DFT results

Q: What does DFT-r2SCAN give for RuZrSc (space group No. 46)?
A: The volume is 20.0 Å³ per atom.